{"compound": "bare Ir(111)", "system": "band of the antisymmetric N-C stretch of CH3 bonded to N (mixed with the rock of CH3 bonded to N; the 3rd highest in wavenumber of 3 such; 3 modes per cell) at the reacting site after the step Ti(NMe2)4 → Ti(NMe2)3* + NMe2*, 1.0 nm² cell", "method": "PBEsol", "remark": "the product may have lower forms", "mean bond distance of the stretching bonds [angstrom]": 1.460}